r2SCAN predicts that Ru on Ti's site in Ti (P63/mmc) (remark: not checked against measurements) has a solution energy (against bulk Ru) of -0.47 eV.